With the study of a defect in DD-RSH-CAM (on r2SCAN+rVV10's structures), we obtain for an interstitial hydrogen atom in Li₂RbPS₄ (I4̄2m) a depth of the hydrogen interstitial donor level below the conduction band edge, from DD-RSH-CAM of 1.44 eV, a defect acceptor level above the VBM (DD-RSH-CAM) of 3.20 eV and a distance of the deepest charge transition level from the closer band edge, calculated with DD-RSH-CAM of 1.44 eV.